Calculated properties

With r²SCAN, we obtain for GeSnS2 (space group C2/m) a density of 4.715 g cm⁻³, a mean nearest-neighbour distance of 2.630 Å, a cell parameter a of 13.06 Å, a b lattice parameter of 3.958 Å, a cell length c of 7.086 Å and an angle β between the conventional lattice vectors a and c of 100.8 degrees.
Calculations on LaCu2GeSi (space group I4mm) with r²SCAN yield a density of 6.942 g cm⁻³, a mean nearest-neighbour distance of 2.580 Å, a cell parameter a of 4.180 Å, a cell length c of 10.04 Å and an average of the 4 shortest interatomic distances from the Cu site of 2.444 Å.
Calculations on MgTiIrIn (space group F-43m) with r²SCAN yield a density of 9.493 g cm⁻³, a mean nearest-neighbour distance of 2.782 Å, a cell parameter a of 6.426 Å and an average of the 8 shortest interatomic distances from the In site of 2.782 Å.
With HSE, we obtain for cubic Na3Sb (+1% strain applied along the [001] axis) a density of 3.055 g cm⁻³, a mean nearest-neighbour distance of 3.229 Å, a d_min(Sb–first shell) of 3.229 Å, a longest Sb–X distance (X = first-shell neighbor) of 3.229 Å and an average transverse strain of -0.420 %. When unstrained Na3Sb (Na3As type, P63/mmc) is measured, the density is 2.67 g/cm³.
Calculations on Li3As (space group Pm-3n) with GGA-PBEsol yield a density of 2.764 g cm⁻³, a mean nearest-neighbour distance of 2.503 Å, a cell parameter a of 4.863 Å and an average of the 12 shortest interatomic distances from the As site of 2.719 Å. As measured, Li3As (Na3As type, P63/mmc) has a density of 2.45 g/cm³ (X-ray density).
Calculations on WRu2Ag (space group Ama2) with r²SCAN yield a density of 13.94 g cm⁻³, a mean nearest-neighbour distance of 2.674 Å, a cell parameter a of 4.443 Å, a b lattice parameter of 9.687 Å, a cell length c of 5.468 Å and an average of the 12 shortest interatomic distances from the Ag site of 2.760 Å.
Calculations on Ca6Si2O (space group Fm-3m) with HSE yield a density of 2.374 g cm⁻³, a mean nearest-neighbour distance of 2.582 Å, a cell parameter a of 9.563 Å and an average of the 12 shortest interatomic distances from the Si site of 3.381 Å.
Calculations on Zn6SSe2Te3 (space group P3m1) with r²SCAN yield a density of 5.323 g cm⁻³, a mean nearest-neighbour distance of 2.485 Å, a cell parameter a of 4.134 Å, a cell length c of 20.34 Å and an average of the 4 shortest interatomic distances from the Zn site of 2.538 Å.
With r²SCAN, we obtain for GaAl2P3 (space group P63mc) a density of 2.928 g cm⁻³, a mean nearest-neighbour distance of 2.366 Å, a cell parameter a of 3.859 Å, a cell length c of 19.05 Å and an average of the 4 shortest interatomic distances from the P site of 2.369 Å.
With r²SCAN, we obtain for Cu3S2 (space group R32) a density of 5.595 g cm⁻³, a mean nearest-neighbour distance of 2.312 Å, a cell parameter a of 5.923 Å, a cell length c of 7.465 Å and an average of the 8 shortest interatomic distances from the Cu site of 2.498 Å.
With r²SCAN+D3(BJ), we obtain for ZrCl3Br (space group Pmn21) a density of 2.785 g cm⁻³, a mean nearest-neighbour distance of 2.353 Å, a cell parameter a of 7.763 Å, a b lattice parameter of 6.806 Å, a cell length c of 6.264 Å and an average of the 4 shortest interatomic distances from the Zr site of 2.361 Å.
Calculations on Ta3AlB8 (space group P6/mmm) with r²SCAN yield a density of 10.07 g cm⁻³, a mean nearest-neighbour distance of 1.974 Å, a cell parameter a of 3.043 Å, a cell length c of 13.49 Å and an average of the 12 shortest interatomic distances from the Ta site of 2.451 Å.